H_i in a-In-Ga-Zn-O (In:Ga:Zn = 2:3:1), +1 charge state, hydroxyl O coordinated to In (2.09 Å), Ga (2.15 Å) and In (2.29 Å), H 1.95 Å from its second-nearest O / r²SCAN (remark: a learned potential made the glass; this method's wavenumbers just missed their lab check) / harmonic vibrational frequency of the O-H stretch: 3471 cm⁻¹ / R_O-H: 0.978 Å / Bader charge on H: 0.62 e